DFT results

| Compound | Symmetry | Method | Density of states within about 0.2 eV of the Fermi energy [states/eV per atom] |
|---|---|---|---|
| Cd4SnSe2Te3 | R3m | LAK | 0.131 |